{"compound": "(11-20)-oriented BrCsF₆ surface", "space_group": "#166", "system": "14.4 Å thick", "method": "PBEsol+D3", "CBM depth below vacuum [eV]": 4.35}
{"compound": "(110)-oriented Al₈Ti surface", "space_group": "#139", "system": "12.2 Å thick", "method": "r2SCAN meta-GGA", "mean density of states in a window of roughly ±0.2 eV centred on EF [states/eV per atom]": 0.508}
{"compound": "I₆InY", "system": "neutral iodine vacancy (V_I) in a sheet, 32-atom supercell", "method": "WC", "CBM depth below vacuum [eV]": 4.72}
{"compound": "rhombohedral perovskite KNbO₃", "system": "indium substitutional on niobium (In_Nb), sublattice concentration 1/7", "method": "WC", "remark": "doubtful", "total spin moment per cell [μ_B]": 1.938}
{"compound": "AlCoSi", "space_group": "#11", "system": "neutral silicon vacancy (V_Si), 36-atom supercell", "method": "HSE06 hybrid DFT", "remark": "doubtful: the average over energy may be far from the value at the Fermi level itself, and can even change the other way", "mean density of states in a window of roughly ±0.4 eV centred on EF [states/eV per atom]": 0.270}
{"compound": "AsSe₃Tl", "space_group": "#4", "system": "neutral arsenic vacancy (V_As), 40-atom supercell", "method": "r2SCAN meta-GGA", "mean outward NN displacement Δr around the defect [Å]": -0.688, "maximum host-atom displacement Δr_max [Å]": 2.166}
{"compound": "TaNb2MoAs4", "space_group": "P1", "method": "r²SCAN+SOC", "ΔEf [eV atom⁻¹]": -0.62}
{"compound": "Al₃PtTi₂", "space_group": "#65", "system": "neutral platinum vacancy (V_Pt), 36-atom supercell", "method": "r2SCAN meta-GGA", "mean density of states in a window of roughly ±0.4 eV centred on EF [states/eV per atom]": 0.629}
{"compound": "Al₆CoCu₂Ru", "space_group": "#156", "system": "neutral copper vacancy (V_Cu) (next to 8 Al and 3 Co), 30-atom supercell", "method": "r²SCAN+rVV10", "mean density of states in a window of roughly ±0.4 eV centred on EF [states/eV per atom]": 0.364}
{"compound": "BaIn2Po4", "space_group": "I422", "method": "DFT (PBEsol)", "elastic modulus C44 [GPa]": 15.49, "highest Gamma-point phonon wavenumber of the calculated cell [cm^-1]": 159.8, "Poisson's ratio νH in the Hill approximation": 0.263, "aggregate compressional wave velocity VP [km s⁻¹]": 2.344, "polycrystalline transverse sound velocity [km s⁻¹]": 1.329, "Debye temperature from elastic constants [K]": 130.7}
{"compound": "LaIrAuAl5", "space_group": "Imm2", "system": "(100) surface, 10.3 Å film", "method": "BLYP", "mean density of states in a window of roughly ±0.2 eV centred on EF [states/eV per atom]": 0.461}
{"compound": "Ni4GeSi", "space_group": "Pmn21", "system": "(100) surface, 5.6 Å film", "method": "DFT-LDA", "work function [eV]": 4.98}
{"compound": "KLaSe₄Si", "space_group": "#4", "system": "neutral lanthanum vacancy (V_La), 28-atom supercell, elemental reference states", "method": "optB88-vdW", "remark": "doubtful: it includes the strain energy of another functional's geometry", "formation energy E_f [eV]": 7.82}
{"compound": "Pd₁₂Sn₃Ti", "space_group": "#123", "method": "r2SCAN meta-GGA", "mean density of states in a window of roughly ±0.4 eV centred on EF [states/eV per atom]": 0.285}
{"compound": "GdNbO₄", "space_group": "#15", "system": "nitrogen substitutional on oxygen (N_O) (3-fold site), sublattice concentration 1/16", "method": "HSE06 hybrid DFT", "remark": "doubtful: the run may have ended in a false, metastable or unconverged electronic or spin state", "total spin moment per cell [μ_B]": 29}
{"compound": "O₆RbScSe₂", "space_group": "#186", "system": "chlorine substitutional on oxygen (Cl_O) (4-fold site), sublattice concentration 1/24", "method": "r²SCAN+rVV10", "total spin moment per cell [μ_B]": 1, "max. atomic spin moment ms [μ_B]": 0.173}
{"compound": "(110)-oriented HfIrMoZr surface", "space_group": "#216", "system": "11.5 Å thick", "method": "HSE06 hybrid DFT", "work function [eV]": 4.10}
{"compound": "VSn2TaTe5Se3", "space_group": "Pm", "method": "r2SCAN meta-GGA", "remark": "doubtful: it includes the strain energy of another functional's geometry", "ΔEf [eV atom⁻¹]": -0.37}
{"compound": "CuGeMn₂", "space_group": "#123", "system": "neutral germanium vacancy (V_Ge), 32-atom supercell, elemental reference states", "method": "DFT (PBEsol)", "formation energy E_f [eV]": 3.20}
{"compound": "HLaO", "space_group": "#166", "method": "DFT (PBEsol)", "average volume per atom [Å³ per atom]": 15.3}
{"compound": "ordered FeSi₀.₇₅Ge₀.₂₅", "space_group": "#229", "method": "DFT (PBEsol)", "bulk elastic modulus [GPa]": 244}
{"compound": "(010)-oriented LiO₃ surface", "space_group": "#44", "system": "9.9 Å thick", "method": "HISS", "remark": "doubtful: it includes the strain energy of another functional's geometry", "specific surface energy [J/m^2]": 0.46}
{"compound": "(11-20)-oriented BiTeY₂ surface", "space_group": "#166", "system": "8.7 Å thick", "method": "DFT (PBEsol)", "work function [eV]": 3.52}
{"compound": "(100)-oriented As₃GaIn₂ surface", "space_group": "#36", "system": "8.2 Å thick", "method": "DFT (PBEsol)", "CBM depth below vacuum [eV]": 3.92}
{"compound": "ordered Sn₀.₇₅Ge₀.₂₅Te", "space_group": "#38", "method": "vdW-DF", "ΔEf [eV atom⁻¹]": -0.23}
{"compound": "(100)-oriented α-Na₂O₄U surface", "system": "11.4 Å thick", "method": "r2SCAN meta-GGA", "specific surface energy [J/m^2]": 0.58}
{"compound": "GaRhV₂", "space_group": "#139", "system": "indium substitutional on gallium (In_Ga), sublattice concentration 1/8", "method": "r2SCAN meta-GGA", "substitutional energy [eV]": 1.29}
{"compound": "MgPb₄SSe₂Te₂", "space_group": "#107", "method": "HSE06 hybrid DFT", "Pb₄MgS₃Se₂–Pb₄MgTe₃Se₂ mixing energy (I4mm endmembers as reference) [meV atom⁻¹]": 33.25}
{"compound": "C₂GeSi₄", "space_group": "#8", "system": "tin substitutional on silicon (Sn_Si) (site 5 of 8), sublattice concentration 1/24", "method": "DFT-LDA", "mean density of states in a window of roughly ±0.4 eV centred on EF [states/eV per atom]": 0.193}
{"compound": "Pb₂SeSrTe₂", "space_group": "#5", "method": "mBEEF", "orientationally averaged effective hole mass (harmonic average) [m₀]": 0.232}
{"compound": "CsPdBr3", "space_group": "C2/m", "system": "(010) surface, 5.4 Å film", "method": "mBEEF", "ionization potential [eV]": 6.70}
{"compound": "Ag₂Se₂SnTe", "space_group": "#36", "method": "PET-OMAD-S (machine-learned potential)", "bulk elastic modulus [GPa]": 46}